{"compound": "bare anatase TiO2(101)", "system": "Zr atom (bonded to 4 Cl, and to 3 O of the surface) of intact adsorbed ZrCl4, coverage 0.86 per nm²", "method": "PBEsol ΔSCF on r2SCAN+rVV10 geometries", "remark": "not checked against measurements; less sure for a transition metal in a compound", "ΔEB(Zr 3d5/2) relative to Zr bound to 4 Cl in ZrCl₄(g) [eV]": -1.74}